Simulation summary

Zr4RuGa (P4/mcc); PET-OMat-S (machine-learned potential); E<sub>f</sub> -0.41 eV atom⁻¹
Mo<sub>4</sub>CrSi<sub>3</sub> (I4/mcm); DFT-PBEsol; E<sub>f</sub> -0.46 eV atom⁻¹
NbB (niobium monoboride) (Pnma); DFT-PBEsol; E<sub>f</sub> -0.84 eV atom⁻¹
AuAgF6 (P3); DFT-PBEsol; E<sub>f</sub> -0.95 eV atom⁻¹
Ce2YMn4Sn4 (Immm); DFT (r2SCAN) (remark: doubtful: it includes the strain energy of another functional's geometry); E<sub>f</sub> -0.39 eV atom⁻¹
Mn<sub>2</sub>C (Pnnm); DFT (r2SCAN); E<sub>f</sub> -0.12 eV atom⁻¹
Pt<sub>3</sub>Sn (Fm-3m); DFT-PBEsol; E<sub>f</sub> -0.24 eV atom⁻¹ [measured: Pt3Sn (phase not stated): formation enthalpy -200 kJ/mol]
Ta<sub>2</sub>Zn<sub>2</sub>C (R-3m); DFT (LDA) (remark: doubtful: it includes the strain energy of another functional's geometry); E<sub>f</sub> -0.22 eV atom⁻¹
GeSnC (I-4m2); DFT-PBEsol; E<sub>f</sub> 0.66 eV atom⁻¹
Ti<sub>2</sub>NbVSi<sub>4</sub> (Pmmm); DFT (r2SCAN); E<sub>f</sub> -0.43 eV atom⁻¹
Cu2HgPbS3Se (Cm); vdW-DF2; E<sub>f</sub> -0.28 eV atom⁻¹
Al2PAs (R-3m); r²SCAN+D3(BJ) (remark: doubtful: it includes the strain energy of another functional's geometry); E<sub>f</sub> -0.32 eV atom⁻¹
FeRuGa (P1); DFT-PBEsol; E<sub>f</sub> -0.07 eV atom⁻¹
GdPd<sub>2</sub>P<sub>2</sub> (I4/mmm); hybrid DFT (HSE06) (remark: doubtful: it includes the strain energy of another functional's geometry); E<sub>f</sub> -1.11 eV atom⁻¹
MoPd (Pmma); optB88-vdW (remark: doubtful: it includes the strain energy of another functional's geometry); E<sub>f</sub> -0.02 eV atom⁻¹
HfAuSiAs (P4/nmm); hybrid DFT (HSE06) (remark: doubtful: it includes the strain energy of another functional's geometry); E<sub>f</sub> -0.47 eV atom⁻¹
CrGa<sub>2</sub>S<sub>4</sub> (P-3m1); r²SCAN+rVV10; E<sub>f</sub> -0.89 eV atom⁻¹
LaYTi<sub>2</sub>O<sub>6</sub> (P4/mmm); DFT-PBEsol; E<sub>f</sub> -3.22 eV atom⁻¹
Y<sub>3</sub>Ni<sub>4</sub>As<sub>4</sub> (Immm); DFT (r2SCAN); E<sub>f</sub> -1.04 eV atom⁻¹
PdV<sub>7</sub>Ge<sub>4</sub> (P-3m1); optPBE-vdW (remark: doubtful: it includes the strain energy of another functional's geometry); E<sub>f</sub> -0.19 eV atom⁻¹
LuScTl2Se4 (P2/m); DFT (r2SCAN); E<sub>f</sub> -1.50 eV atom⁻¹
FeCo<sub>2</sub>Ga<sub>3</sub> (P4/mmm); SevenNet-0 (machine-learned potential); E<sub>f</sub> -0.24 eV atom⁻¹
InGaWO<sub>6</sub> (P-31c); hybrid DFT (HSE06); E<sub>f</sub> -1.91 eV atom⁻¹
Cs<sub>3</sub>RhF<sub>6</sub> (Fm-3m); optB88-vdW; E<sub>f</sub> -2.68 eV atom⁻¹
BaSr<sub>2</sub>Cu<sub>4</sub> (Immm); DFT (r2SCAN); E<sub>f</sub> -0.01 eV atom⁻¹
Ni<sub>2</sub>Cu<sub>3</sub> (Immm); hybrid DFT (HSE06) (remark: doubtful); E<sub>f</sub> -0.01 eV atom⁻¹
monoclinic cobalt monogermanide; r²SCAN+rVV10; E<sub>f</sub> -0.09 eV atom⁻¹
MgPdO<sub>3</sub> (P6<sub>3</sub>/mmc); hybrid DFT (HSE06); E<sub>f</sub> -1.03 eV atom⁻¹
Sc<sub>4</sub>SbTe<sub>4</sub> (I4/m); vdW-DF-C09 (remark: doubtful: it includes the strain energy of another functional's geometry); E<sub>f</sub> -1.16 eV atom⁻¹
NiAu2 (Cmmm), Cmmm order; DFT (r2SCAN); E<sub>f</sub> 0.12 eV atom⁻¹
PtNi4Al5 (P4/m); PET-OMat-S (machine-learned potential); E<sub>f</sub> -0.71 eV atom⁻¹
RhCo<sub>3</sub> (Imm2); DFT-PBEsol; E<sub>f</sub> 0.04 eV atom⁻¹